When an ordered monolayer of the alcohol C18H38O (R-OH → RO* + ½ H2, R = octadecyl) on bare Au(111) substrate is calculated with rev-vdW-DF2 (remark: this kind of calculation missed its lab check; without the herringbone reconstruction), the packing density with the lowest energy per molecule (out of 3.92, 4.58 and 5.49) is 4.58 molecules/nm².